Simulation summary

According to PBE0-D3(BJ) on r2SCAN+rVV10 geometries, the reaction Si-O + H2O → Si-OH + H-O of one molecule with one Si-O bond in vitreous CaMgSi2O6 (at one 1.61 Å bond between the attacked Si (bonded to 4 O) and the leaving O (bonded to 1 Si and 3 Ca, at 94°, 105° and 136° to the bond), selected for its low transition state) (remark: the same calculation in r2SCAN+rVV10 missed its lab check on reaction energies; a learned potential made the glass; other bonds change too; the search is unsure in glasses with a metal; the attacked bond doesn't fully break) has a reaction energy (from the free gas and the empty glass, negative if favourable) of -0.11 eV. At the DFT-HSE06 level, an O vacancy in an Ru(0001)–a-SiO2–Ru(0001) sandwich containing 1.1 surplus O atoms per nm² (site in the amorphous SiO2 film with 2 Si bonds, 3.8 Å from the electrode's outermost plane at interface 2, 10.5×10¹³ cm⁻²) (remark: one site in one model; run without spin) shows a number of Bader electrons that the electrode gains from the defect of -0.01 and a shortest distance across the vacancy, Si-Si of 2.52 Å. According to DFT-r2SCAN, an O atom (bonded to 1 In, 1 Ga and 1 Zn; 3.88 Å from the defect) at an O vacancy holding one H (charge +1; as H on metal; the missing O was bonded to 1 In, 1 Ga and 1 Zn; nearest metals Zn at 1.8 Å, In at 2.0 Å, Ga at 2.8 Å, Zn at 3.0 Å and Zn at 3.3 Å) in reduced-density amorphous InGaZnO4 (ρ = 5.24 g cm⁻³) (remark: not checked against measurements; a learned potential made the glass; the structure isn't a minimum in HSE06; without the cell's charged background, about 0.2 eV higher per unit of positive charge; with the core hole its sign may differ) has an initial-state O 1s binding-energy shift (relative to its element's mean in the defect-free film) of -0.19 eV and an initial-state O 1s binding-energy shift (relative to the same atom without the defect) of -0.05 eV. According to DD-PBE0, H interstitial in amorphous In-Ga-Zn-O (In:Ga:Zn = 2:1:1) (independent structural model 5 with 171 atoms) (remark: a learned potential made the glass; the activation energy is too high, to judge by measurements) has a long-range migration barrier from the deepest site (charge +1) of 1.67 eV. At the r2SCAN+rVV10 level, one W atom on free-standing monolayer 1T-HfS2 with two S vacancies, one in each face and as close as they can be (remark: not checked against measurements) shows a barrier to pass through the sheet from where it lands of 1.42 eV. At the harmonic transition-state theory on r2SCAN+rVV10//rev-vdW-DF2 level, the reaction SiI2CH3* → CH3* + SiI2* on Si-terminated TaSi2(10-12) (remark: the same calculation in rev-vdW-DF2 missed its lab check on barriers) shows a log10 of the forward rate constant in s⁻¹ (200 °C) of 1.8, a log10 of the forward rate constant in s⁻¹ (300 °C) of 3.6, a log10 of the forward rate constant in s⁻¹ (400 °C) of 5.0 and a log10 of the backward rate constant in s⁻¹ (300 °C, per site at unit coverages) of 4.1. According to ωB97M-V/SMD//B3LYP-D4 with 12 explicit outer waters, [MoCl(H2O)5]²⁺(aq) (octahedral quartet, three unpaired electrons) has a total intrinsic atomic orbital charge on the outer waters of 0.78 e. According to rev-vdW-DF2//r2SCAN+rVV10, the reaction OH* + imidazole → N2C3H3* + H2O on a-HfO2 (6.7 OH/nm²) (surface cell area 1.19 nm²) (remark: r2SCAN+rVV10 missed its lab check on barriers; one patch of a glass that a learned potential made) has an activation barrier (from the adsorbed state) of 0.70 eV and a transition-state energy (relative to the separated reactants) of -0.64 eV. At the HSE06-D3(BJ)//r2SCAN+rVV10 level, the reaction SnCl2(g) → SnCl2* (addition to dangling bonds; the Sn atom bridges the two sites) at neighbouring atoms of two dimers in one row (bare Si and bare Si) on bare Si(001)-2×1 (cell area 2.36 nm²) (remark: its k-points omit Γ, so the gap may be too wide) shows a calculated gap of the thin slab with its surface states (before the step) of 0.94 eV, a highest occupied level of the slab (before the step, relative to vacuum) of -5.50 eV and a lowest unoccupied level of the slab (before the step, relative to vacuum) of -4.56 eV. At the ωB97M(2)//PBE0-D3(BJ) level, the gas-phase reaction SbH2(vinyl) → SbH + C2H4 (remark: not checked against measurements) shows a reaction enthalpy at 298 K of 71.9 kJ/mol. At the harmonic transition-state theory on RPBE//rev-vdW-DF2 level, H2O* decomposition to OH* + H* over Ru(0001) in the presence of coadsorbed ethylcyclopentadienyl (EtCp) at 1.9 nm⁻² (supercell area of 1.59 nm²) shows a log10 of the backward rate constant in s⁻¹ (300 °C, per site at unit coverages) of 3.6. According to LDA on PBEsol geometries, a random distribution of aluminum vacancies in AlMo3 (Pm-3n, #223) (3.1 defects per 100 lattice sites, i.e. 12% of the Al sublattice) has a density of states at the Fermi level of 0.30 states/(eV atom). At the transition-state theory on PBEsol with r2SCAN+rVV10's prefactor level, a single W adatom on W(110) with Ga in a quarter of its top layer (remark: not checked against measurements; the added element's arrangement is assumed) shows a rate per path of hopping in the easiest direction (25 °C) of 3e-16 s⁻¹, a rate per path of hopping in the easiest direction (100 °C) of 1.1e-10 s⁻¹, a rate per path of hopping in the easiest direction (250 °C) of 0.00026 s⁻¹ and a rate per path of hopping in the easiest direction (400 °C) of 0.86 s⁻¹. According to r2SCAN ΔSCF, a Zn atom (neighbours O at 1.92, 1.99, 2.06 and 2.16 Å; nearest metal Ga at 2.88 Å; 2.24 Å from the defect) at an O vacancy (charge +2; the missing O was bonded to 1 Ga and 3 Zn; nearest metals Zn at 2.2 Å, Zn at 2.4 Å, Ga at 2.4 Å, Zn at 2.6 Å and Ga at 3.1 Å) in amorphous In-Ga-Zn oxide (In:Ga:Zn = 1:1:4) (remark: not checked against measurements; a learned potential made the glass; without the cell's charged background, about 0.2 eV higher per unit of positive charge) has a core-level Zn 2p binding-energy shift (relative to its element's mean in the defect-free film) of 0.70 eV. According to scalar-relativistic MP2, an isolated pair of neutral H and Ta atoms (lowest electronic state found, relative to the separate atoms) (remark: not checked against measurements; lacks spin-orbit coupling, which matters here) has an interaction energy (0.45 Å apart) of 172.7 eV, an interaction energy (0.5 Å apart) of 127.3 eV, an interaction energy (0.6 Å apart) of 71.24 eV, an interaction energy (0.7 Å apart) of 41.21 eV, an interaction energy (0.8 Å apart) of 24.26 eV and an interaction energy (0.9 Å apart) of 14.18 eV. According to rev-vdW-DF2, atomic nitrogen adsorbed as a layer on Si-terminated NiSi2(111) (supercell area of 1.15 nm²) (remark: not checked against measurements; the surface itself rearranges; lies above a mixture of thinner and denser layers in rev-vdW-DF2; may be far too high, as forms that rebuild the surface were set aside) has a mean formation energy per adsorbate (3.5 per nm², against N2(g)) of 0.12 eV and a mean formation energy per adsorbate (7.8 per nm², against N2(g)) of -0.20 eV. At the scalar-relativistic r2SCAN level, a two-atom system of uncharged He and Cd in free space (lowest unrestricted SCF solution located) shows an expectation value of S² (2.2 Å apart) of 0.00, an expectation value of S² (2.4 Å apart) of 0.00, an expectation value of S² (2.6 Å apart) of 0.00, an expectation value of S² (2.8 Å apart) of 0.00, an expectation value of S² (3 Å apart) of 0.00 and an expectation value of S² (3.25 Å apart) of 0.00. At the DFT-PBEsol level, a 6-atom Rh cluster on bare RuAl(110) (lowest flat-lying form) shows a shortest Rh-Rh distance within the cluster of 2.56 Å, a shortest distance to a surface Al atom of 2.40 Å, a net Bader charge on the cluster of -3.43 e, a net Hirshfeld spin moment on the cluster of 0.0 μB and an adhesion energy against the free cluster frozen in this shape (positive if bound) of 19.73 eV. At the DFT-r2SCAN level, wurtzite GaN alloyed with B at 16.7% of the cation sites ((0001) thin film under -3% biaxial strain, one quasirandom Ga40B8N48 supercell) (remark: not checked against measurements) shows a lattice constant a of 2.984 Å and a lattice constant c of 5.127 Å. At the HSE06 ΔSCF on r2SCAN+rVV10 geometries level, a C atom (in a molecule with no bond to the surface; bonded to 3 H and N; one of 2 alike) of intact adsorbed SiMe3(NMe2) on α-cristobalite SiO2(101) with 4.9 single silanols per nm² (coverage 0.61 per nm²) (remark: its lab check passed, but had no case like this) shows a core-level C 1s binding energy (from the vacuum level of the adsorbate-free surface, calibrated to one measured line) of 291.22 eV. According to r2SCAN+rVV10, the etch step (*Ge)2(*GeH)GeH + H2(g) → (*Ge)(*GeH)GeH2 + *GeH (H2 breaking the Ge-Ge back bond) on H/Ge(100)-(2×1) with H-Ge-Ge-H dimers (cell area 1.28 nm²) has a zero-point correction to the activation barrier (from the adsorbed state) of 0.00 eV, a zero-point correction to the transition-state energy (relative to the separated reactants) of 0.03 eV, a zero-point correction to the adsorption energy before reaction of 0.04 eV and a zero-point correction to the reaction energy (from the separated reactants to the product) of 0.13 eV. According to r2SCAN+rVV10//rev-vdW-DF2, the TiBr4 + SiCl3 → TiBr3 + SiBrCl3 reaction with all species adsorbed on Si-terminated TiSi2(111) in the C54 structure (remark: the same calculation in rev-vdW-DF2 missed its lab check; close to its periodic image, so may depend on the cell's size; further bonds break past the saddle) has an activation barrier from the separately adsorbed reactants of 1.79 eV. At the DFT-r2SCAN level, a complex of a C atom occupying an O lattice site and an Al atom occupying an In lattice site (C_O–Al_In) in cubic indium oxide (charge +4, C1 symmetry, local vibrational mode: the 3rd highest of 7 found about its light atoms) (remark: its lab check passed, but had no case like this; further local modes may be missing) shows an isotope shift of the harmonic wavenumber (¹³C in place of ¹²C at the defect's C) of -6.6 cm-1. At the DFT-PBEsol level, wz-AlN:Mg,Ge with 12.5% Mg and 12.5% Ge as percentages of all cation sites (cell and ions relaxed to zero stress, single Al36Mg6Ge6N48 SQS cell) shows a static permittivity perpendicular to c (at fixed strain) of 8.72 and a static permittivity along c (at fixed strain) of 10.16.